Boltzmann equation in PET-MAD, on a structure that the potential relaxed and DFT didn't gives Na<sub>2</sub>AgSb (space group Cmcm, No. 63) (temperature: 300) a share of the lattice thermal conductivity that is tunnelling between modes at 300 K by the Boltzmann equation in a learned potential of 9 %, a share of the heat-carrying phonons' scattering that is by four-phonon collisions at 300 K by the Boltzmann equation in a learned potential of 12 % and a free path beyond which half of the heat is carried at 300 K by the Boltzmann equation in a learned potential of 17.2 nm.
DFT (r2SCAN) predicts that SrMg2Pd2 (space group P4/nmm) has a formation energy of -0.5 eV/atom.
DFT (r2SCAN) predicts that CeIrN (space group P4<sub>2</sub>/mmc, No. 131) has a density of 11.10 g/cm³, a cohesive energy of 6.26 eV/atom and a states at Fermi level of 1.035 per eV per atom.
DFT (r2SCAN) gives NaB2AsO6 (space group Fdd2) a magnetic moment of 0.0 μB/atom.